## PtS₆Se₂Sn₃ in P3m1, uniaxial [112̄0] strain of -2.4%
r2SCAN+D3(BJ) results
unit-cell parameter a: 3.664 Å
cell length c: 23.70 Å
mass per unit volume: 5.518 g/cc
⟨dNN⟩: 2.531 Å
shortest bond length from Sn to its first coordination sphere: 2.548 Å
maximum distance from Sn to its first-shell neighbors: 2.670 Å